## In-Zn-O in the amorphous phase (In:Zn at. ratio 1:2), O atom (bonded to 1 In and 3 Zn; 3.47 Å from the defect) at interstitial H (charge -1; as a hydroxyl; nearest metals Zn at 2.4 Å, Zn at 2.4 Å, In at 2.6 Å, In at 2.7 Å and Zn at 2.7 Å)
r2SCAN meta-GGA results
remark: not checked against measurements; a learned potential made the glass; it may ionize in a larger cell; metals trap two of the electrons, and in HSE06 such forms are almost never as stable as charge +1; includes a lasting rearrangement of the glass; without the cell's charged background, about 0.2 eV higher per unit of positive charge; with the core hole its sign may differ
initial-state ΔBE(O 1s) vs. the O mean in the defect-free film: -0.17 eV
defect-induced initial-state shift in the O 1s binding energy of the same atom: -0.12 eV

## fourth TS on the aqueous pathway for H3PO4-induced Y–O bond cleavage in the YCl2(H2O)–OY(OH)2(H2O) cluster representing Y2O3, 3 further explicit waters, etchant at 1 mol/L, a path on which the metal first binds the new group; at this point: Y-O breaks
ωB97M-V/SMD//B3LYP-D4 results
Wiberg bond order between the central Y and the leaving O: 0.09
IAO partial charge of the central Y: 1.24 e
charge of the departing O atom in the intrinsic atomic orbital basis: -0.67 e

## In-Ga-O in the amorphous phase (In:Ga at. ratio 1:2), Ga atom (with a share of the trapped electrons; neighbours O at 1.92, 1.94, 2.04 and 2.21 Å; nearest metal Ga at 2.64 Å; 1.66 Å from the defect) at an O vacancy (charge 0; the missing O was bonded to 1 In and 3 Ga; nearest metals Ga at 1.6 Å, Ga at 1.7 Å, Ga at 2.3 Å, In at 2.7 Å and Ga at 3.2 Å)
r2SCAN ΔSCF results
remark: not checked against measurements; a learned potential made the glass
Ga 2p binding energy relative to the average for gallium in the defect-free film: -0.36 eV

## HfZrO4 [Pc], Sr on Hf's site next to Ta on Hf's site, an ordered alloy, in its lowest form at each charge
HSE06 hybrid DFT results
remark: not checked against measurements
min eig(Pij), elastic dipole tensor, q = -1, EF − E_VBM = 0 (positive for expansion): 10.5 eV
second-largest principal value of the elastic dipole tensor Pij at q = -1 with the Fermi level at the valence band edge (positive sign for expansion): 13.6 eV
elastic dipole tensor, max. principal value (q = -1, EF at VBM, > 0 for expansion): 19.5 eV

## non-crystalline In–Ga–Zn oxide with [In]:[Ga]:[Zn] = 2:3:1, O atom (neighbours Ga at 1.86 Å (which has 5 O), Ga at 1.91 Å (5 O), Zn at 2.03 Å (4 O); 2.8 Å from the defect) at an O vacancy holding one H (charge +1; as H on metal; the missing O was bonded to 1 In, 1 Ga and 1 Zn; nearest metals In at 1.7 Å, Zn at 2.1 Å, Ga at 2.4 Å, In at 3.2 Å and In at 3.4 Å)
r2SCAN ΔSCF results
remark: not checked against measurements; a learned potential made the glass; includes a lasting rearrangement of the glass; without the cell's charged background, about 0.2 eV higher per unit of positive charge
O 1s binding energy relative to the average for oxygen in the defect-free film: -0.08 eV

## Ga-Zn-O in the amorphous phase (Ga:Zn at. ratio 1:2), 11 non-hydroxyl O atoms (those within 4 Å of the defect) at interstitial H (charge -1; as a hydroxyl; nearest metals Ga at 2.5 Å, Zn at 2.6 Å, Zn at 2.7 Å, Zn at 2.8 Å and Ga at 2.8 Å)
r2SCAN meta-GGA results
remark: not checked against measurements; a learned potential made the glass; metals trap two of the electrons, and in HSE06 such forms are almost never as stable as charge +1; without the cell's charged background, about 0.2 eV higher per unit of positive charge
mean O 1s binding energy shift in the initial-state approximation, relative to the same atoms without the defect: -0.03 eV

## one adsorbed Zn atom on the bare (10-10) surface of AlN
HSE06+D3(BJ)//r2SCAN+rVV10 results
remark: the same calculation in r2SCAN+rVV10 missed its lab check on metal adatoms
adatom adsorption energy, E_ads = E(slab+atom) − E(slab) − E(atom): -1.040 eV

## interstitial H atom near the interface of SiO2 with GaN(1-100), 0.9 Å into the amorphous SiO2 from interface 2, bonded to 1 O at charge +1, bonded to 1 Si at charge -1, Fermi level at the VBM of GaN, against H2 molecules
r2SCAN meta-GGA results
remark: one site in one model; not checked against measurements
ΔEf, charge state +1: -1.82 eV